Formula & System & Method & Remark & Result \\
\hline
a regular Al-O bond near the interface of Al2O3 on GaN(0001) & 1.1 Å into the amorphous Al2O3 from interface 2, the N face, (000-1), of GaN against Al2O3, total charge 0, reaction: Al-O + H2 → Al-H + H-O & HISS + transition-state theory with a kT/h prefactor & one path at one site in one model; not checked against measurements & log10 of the zero-point-corrected forward rate per second (at 125 °C) -9.2; log10 of the zero-point-corrected forward rate per second (at 400 °C) 0.1; log10 of the zero-point-corrected reverse rate per second (at 125 °C) 8.3; log10 of the zero-point-corrected reverse rate per second (at 400 °C) 10.4 \\
Ga dangling bond (back-bonds to two As and one O) near Al$_{2}$O$_{3}$ on In$_{0.5}$Ga$_{0.5}$As(001) with a cation-terminated surface & 0.5 Å into the In0.5Ga0.5As from interface 2, the lower cation-terminated (001) face of In0.5Ga0.5As against Al2O3, total charge 0, reaction: Ga-Cl + H2O → Ga-OH + HCl & r²SCAN+rVV10 + transition-state theory with a kT/h prefactor & one path at one site in one model; not checked against measurements & log10 of the zero-point-corrected forward rate per second (at 125 °C) -6.1; log10 of the zero-point-corrected forward rate per second (at 400 °C) 1.9 \\
an O vacancy near the interface of SiO2 on relaxed Si0.5Ge0.5(001) & 0.1 Å into the Si0.5Ge0.5 from interface 1, total charge 0, reaction: Si-Si + H2 → Si-H + H-Si & HISS + transition-state theory with a kT/h prefactor & one path at one site in one model; the reactants have a lower arrangement; not checked against measurements & log10 of the zero-point-corrected forward rate per second (at 125 °C) -7.1; log10 of the zero-point-corrected forward rate per second (at 400 °C) 1.3 \\
O vacancy near the SiO$_{2}$/Si$_{0.75}$Ge$_{0.25}$(001) interface, Si$_{0.75}$Ge$_{0.25}$ coherently strained to Si & 0.9 Å into the Si0.75Ge0.25 from interface 1, total charge 0, reaction: Si-Si + HCl → Si-Cl + H-Si & r²SCAN+rVV10 + transition-state theory with a kT/h prefactor & one path at one site in one model; an end point may not be fully relaxed; more than one step, with one saddle converged; not checked against measurements & log10 of the zero-point-corrected forward rate per second (at 125 °C) 7.6; log10 of the zero-point-corrected forward rate per second (at 400 °C) 10.0; log10 of the zero-point-corrected reverse rate per second (at 125 °C) -6.8; log10 of the zero-point-corrected reverse rate per second (at 400 °C) 1.5 \\